Simulation summary

At the GGA-PBEsol level, Ta2VFe3 (space group R-3m) shows a formation energy of -0.28 eV per atom.
At the HSE level, hexagonal CsNiF3 (space group P63/mmc) (spins ferromagnetic) shows a theoretical band gap of 6.24 eV.